DFT results

Crystal & Symmetry & Case & Functional & Remark & Result \\
\hline
body-centered cubic niobium & - & point defect $\mathrm{Hf_{Nb}}$, sublattice concentration 1/32 & PBE & - & cell length a 3.314 Å; mean dopant-site bond length (CN = 8) 2.926 Å; relative change in mean atomic volume 0.625 % \\
Bi$_3$SbS$_6$ & - & 2D form & PBEsol & doubtful & CBM depth below vacuum 5.35 eV \\
beta-Si3N4 & P63/m & (0001) surface, 5.8 Å film & SCAN & - & ionisation energy 6.45 eV \\
SnZnMgGeO6 & R3, no. 146 & Al dopant on a Zn site (Al_Zn), 1 of 4 replaced & PET-OMat-S (machine-learned potential) & - & substitution energy -2.53 eV \\
(11$\bar{2}$0)-oriented NbMo$_2$CN$_2$ surface & P3m1 & 8.8 Å thick & PBE & - & density of states within about 0.2 eV of the Fermi energy 0.414 states/eV per atom \\
Ge$_2$SbGaTe$_4$Se & P3m1 & point defect $\mathrm{Si_{Sb}}$, sublattice concentration 1/4 & LDA & doubtful & substitution energy 0.55 eV \\
YAlO$_3$ (yttrium orthoaluminate) & R32 & point defect $\mathrm{N_{O}}$ (next to 2 Al and 2 Y), 16.7% N-doped & HSE06@PBE & - & calculated widest gap in the density of states around E$_F$ 2.601 eV; calculated HOMO-LUMO gap 1.880 eV; net μ$_{spin}$ per cell 1 μB; maximum spin magnetic moment on a single atom 0.249 μB \\
SnPtS$_4$ & C2/m & - & LDA & doubtful: the gap is so narrow that the bands may be inverted & electron band mass 0.36 mₑ \\
(11$\bar{2}$0)-oriented Zn$_5$S$_3$Se$_2$ surface & R3m & 5.7 Å thick & LDA & - & average distance from each atom to its closest neighbor 2.279 Å; film thickness (nucleus to nucleus) 4.327 Å; min. internuclear distance 2.217 Å \\
TaWS$_4$ & Pm & 2D form, 1-layer & r2SCAN+D3(BJ) & - & density of states within about 0.2 eV of the Fermi energy 0.379 states/eV per atom \\
WMoO$_6$ & Pmn2$_1$ & - & r2SCAN+rVV10 & - & cell length a 3.720 Å; b 13.75 Å; unit cell dimension c 3.833 Å; theoretical density 6.364 g/cm³; average distance from each atom to its closest neighbor 1.776 Å; average spacing between neighboring layers 6.877 Å \\
CdIn$_2$ & - & (001) slab, parent-cubic {111} orientation, thickness of about 8 Å, with replacement of the outermost indium by aluminum & PBE & doubtful: the k-mesh, or the interpolation on it, may be too coarse & density of states within about 0.2 eV of the Fermi energy 0.742 states/eV per atom \\
(11$\bar{2}$0)-oriented In$_2$GaAl$_2$As$_5$ surface & R3m & 6.2 Å thick & PBEsol & - & surface energy σ 0.67 J m⁻² \\
(11$\bar{2}$0)-oriented InAlNSb surface & P3m1 & 5.8 Å thick & optB88-vdW & doubtful & density of states within about 0.2 eV of the Fermi energy 0.109 states/eV per atom \\
Zn$_5$S$_2$Te$_3$ & R3m & - & r2SCAN & - & volume per atom 24.9 Å³/atom \\
Bi2SSeTe & R3m, no. 160 & two-dimensional structure, 3 layers thick & HSE06@PBE & - & calculated E$_g$ (direct) 1.026 eV \\
(010)-oriented Bi$_2$Sb$_2$Se$_3$Te$_3$ surface & Cm & 6.3 Å thick & PBE & - & CBM depth below vacuum 4.66 eV \\
AuCo$_2$Sn & P$\bar{6}$m2 & point defect $\mathrm{Pd_{Au}}$, 25% Pd-doped & LDA & - & density of states within about 0.4 eV of the Fermi energy 1.163 states/eV per atom; spin polarization around the Fermi energy -60.65 %; net μ$_{spin}$ per cell 9.838 μB; maximum spin magnetic moment on a single atom 1.235 μB \\
TaNb$_5$N$_6$ & Pmm2 & neutral point defect $\mathrm{V_{N}}$ (site 3 of 4), 24-atom simulation cell, with respect to the elemental phases & SevenNet-l3i5 (machine-learned potential) & - & E$_{form}$ 3.60 eV \\
fcc nickel & - & point defect $\mathrm{Ag_{Ni}}$, sublattice concentration 1/27 & PBE & - & density of states within about 0.4 eV of the Fermi energy 1.523 states/eV per atom; spin polarization around the Fermi energy -71.77 %; net μ$_{spin}$ per cell 16.99 μB; maximum spin magnetic moment on a single atom 0.713 μB \\
Bi$_2$InSbTe$_6$ & - & neutral point defect $\mathrm{V_{Te}}$ (next to 3 Bi, 1 In and 2 Sb) in a sheet, simulation box of 20 atoms & PW91 & doubtful & WF 4.59 eV \\
CoAuCuIn & F-43m & Al substituting for Au, 12.5% Al & LDA & - & cell length a 6.068 Å; mean dopant-site bond length (CN = 8) 2.510 Å; relative change in mean atomic volume -0.651 % \\
HfGeO$_4$ (hafnium germanate) & C2/c & neutral point defect $\mathrm{V_{Hf}}$, 24-atom simulation cell, with respect to the elemental phases & LDA & doubtful: it includes the strain energy of another functional's geometry & E$_{form}$ 16.15 eV \\
(100)-oriented perovskite barium zirconium sulfide surface & Pnma & 3.5 Å thick & HSE06@PBE & - & CBM depth below vacuum 3.46 eV \\
Mn$_3$CoIr$_2$Ge$_6$ & Cmmm & - & PBEsol & - & volume per atom 15.2 Å³/atom \\
C49 TiSi2 & Cmcm & W substituting for Ti, 1 in 10 & r2SCAN & - & cell length a 3.516 Å; b 13.51 Å; unit cell dimension c 3.571 Å; mean dopant-site bond length (CN = 10) 2.668 Å; relative change in mean atomic volume -0.429 % \\
cubic Laves phase LuAl$_2$ & Fd$\bar{3}$m & neutral point defect $\mathrm{V_{Al}}$, 24-atom supercell, Al-rich conditions & MACE-MPA-0 (machine-learned potential) & - & E$_{form}$ 1.61 eV \\
CdHg$_2$Te$_3$ & C2 & point defect $\mathrm{Ga_{Hg}}$, sublattice concentration 1/8 & r2SCAN & - & cell length a 7.817 Å; b 4.689 Å; unit cell dimension c 10.63 Å; mean dopant-site bond length (CN = 2) 2.657 Å; relative change in mean atomic volume -1.518 % \\
Ti$_3$CrN$_4$ & P4/mmm & point defect $\mathrm{S_{N}}$ (next to 1 Cr and 5 Ti), sublattice concentration 1/16 & MACE-MPA-0 (machine-learned potential) & - & substitution energy 2.46 eV \\
Au$_2$O$_3$ (gold(III) oxide) & Fdd2 & (010) slab, 12.8 Å thick & r2SCAN & - & average distance from each atom to its closest neighbor 1.978 Å; film thickness (nucleus to nucleus) 11.66 Å; min. internuclear distance 1.948 Å \\
ZnSnN$_2$ (zinc tin nitride) & R3m & (11$\bar{2}$0) slab, 5.1 Å thick & PBE & - & CBM depth below vacuum 4.99 eV \\
Cd$_4$MgZn$_3$Se$_3$Te$_5$ & Pm & - & PW91 & doubtful: it includes the strain energy of another functional's geometry & energy relative to the composition-weighted average of Cd$_4$Zn$_4$Se$_3$Te$_5$ and Cd$_4$Mg$_4$Se$_3$Te$_5$ in their Pm forms -0.218 meV/atom \\